First-principles data

compound; case; method; remark; result
H/Si(100)-(2×1) (1 H per dimer atom) + HF (3.4 nm⁻²); recoil ejection of F from the surface, kick along the outward normal to the F atom, which has 1 F-Si bond to the surface and is outermost, 1.18 nm² cell at 0 K, one trajectory after a recoil of 5.929 eV, the departing fragment being the kicked atoms with any ligands that hung on them, less any that have broken away; r²SCAN molecular dynamics; may be off, as the trajectory didn't conserve energy well; "rise of the departing fragment (at 7.23 fs) 0.53 Å; rise of the departing fragment (at 15.85 fs) 1.04 Å; rise of the departing fragment (at 29.35 fs) 1.53 Å; rise of the departing fragment (at 113.35 fs) 2.00 Å"
a-HfO₂ with each replaced O exchanged for 2 Cl, 2.5 per nm², starting from the bare surface; recoil ejection of HfCl from the surface, kick along the outward normal to the group HfCl as a whole with ligands that it shared with its neighbours, which has 3 Hf-O, 3 Hf-Cl and 1 Cl-Hf bonds to the surface and whose Hf lies 3.63 Å below the highest atom, 1.19 nm² cell at 0 K, one trajectory after a recoil of 19.79 eV, the departing fragment being the kicked atoms with any ligands that hung on them, less any that have broken away; r²SCAN molecular dynamics; "may be off, as the trajectory didn't conserve energy well; a learned potential made the glass"; "rise of the departing fragment (at 130.42 fs) 3.51 Å; rise of the departing fragment (at 163.42 fs) 4.02 Å; rise of the departing fragment (at 211.41 fs) 4.51 Å; rise of the departing fragment (at 256.41 fs) 5.02 Å; rise of the departing fragment (at 315.03 fs) 5.51 Å; rise of the departing fragment (at 361.02 fs) 6.01 Å"
bare m-WO₃(001) surface; recoil ejection of WO from the surface, kick along the outward normal to the group WO as a whole, which has 5 W-O bonds to the surface and whose W lies 1.65 Å below the highest atom, 1.08 nm² cell at 0 K, one trajectory after a recoil of 13.67 eV, the departing fragment being the kicked atoms with any ligands that hung on them, less any that have broken away; r²SCAN molecular dynamics; may be off, as the trajectory didn't conserve energy well; "rise of the departing fragment (at 15.33 fs) 0.54 Å; rise of the departing fragment (at 31.24 fs) 1.03 Å; rise of the departing fragment (at 52.18 fs) 1.52 Å; rise of the departing fragment (at 80.25 fs) 2.04 Å; rise of the departing fragment (at 107.25 fs) 2.55 Å; rise of the departing fragment (at 137.25 fs) 3.03 Å"
initially bare α-Al2O3(0001), then modified (O replaced by 2 F: 7.3 per nm²); recoil ejection of AlF from the surface, kick along the outward normal to the group AlF as a whole with ligands that it shared with its neighbours, which has 2 Al-O, 3 Al-F and 1 F-Al bonds to the surface and whose Al lies 1.30 Å below the highest atom, 1.37 nm² cell at 0 K, one trajectory after a recoil of 8.921 eV, the departing fragment being the kicked atoms with any ligands that hung on them, less any that have broken away; r²SCAN molecular dynamics; may be off, as the trajectory didn't conserve energy well; "rise of the departing fragment (at 8.88 fs) 0.52 Å; rise of the departing fragment (at 19.06 fs) 1.02 Å; rise of the departing fragment (at 31.86 fs) 1.53 Å; rise of the departing fragment (at 47.88 fs) 2.04 Å; rise of the departing fragment (at 64.65 fs) 2.51 Å; rise of the departing fragment (at 84.25 fs) 3.01 Å"
restructured form of amorphous InGaZnO₄ with OH, subsequently with OH swapped for F at 6.9/nm²; recoil ejection of GaF from the surface, kick along the outward normal to the group GaF as a whole with ligands that it shared with its neighbours, which has 3 Ga-O, 1 Ga-F and 1 F-In bonds to the surface and whose Ga lies 1.70 Å below the highest atom, 1.16 nm² cell at 0 K, one trajectory after a recoil of 14.17 eV, the departing fragment being the kicked atoms with any ligands that hung on them, less any that have broken away; r²SCAN molecular dynamics; a learned potential made the glass; "rise of the departing fragment (at 96.14 fs) 3.53 Å; rise of the departing fragment (at 120.14 fs) 4.05 Å; rise of the departing fragment (at 146.6 fs) 4.51 Å; rise of the departing fragment (at 180.91 fs) 5.03 Å; rise of the departing fragment (at 218.61 fs) 5.52 Å; rise of the departing fragment (at 260.04 fs) 6.01 Å"
monolayer of MoS2, then modified (S replaced by 2 O: 2.9 per nm²); recoil ejection of MoO from the surface, kick along the outward normal to the group MoO as a whole, which has 1 Mo-S and 3 Mo-O bonds to the surface and whose Mo lies 1.53 Å below the highest atom, 1.40 nm² cell at 0 K, one trajectory after a recoil of 9.188 eV, the departing fragment being the kicked atoms with any ligands that hung on them, less any that have broken away; r²SCAN molecular dynamics; -; "rise of the departing fragment (at 148.9 fs) 3.54 Å; rise of the departing fragment (at 184.9 fs) 4.01 Å; rise of the departing fragment (at 232.89 fs) 4.53 Å; rise of the departing fragment (at 274.89 fs) 5.01 Å"
Cl-modified Al(110) (6.7 Cl nm⁻² added to the bare surface); recoil ejection of Al from the surface, kick along the outward normal to the Al atom, which has 7 Al-Al and 2 Al-Cl bonds to the surface and lies 2.08 Å below the highest atom, 0.90 nm² cell at 0 K, one trajectory after a recoil of 8.192 eV, the departing fragment being the kicked atoms with any ligands that hung on them, less any that have broken away; r²SCAN molecular dynamics; -; "rise of the departing fragment (at 143.04 fs) 3.58 Å; rise of the departing fragment (at 162.52 fs) 4.01 Å; rise of the departing fragment (at 188.38 fs) 4.59 Å"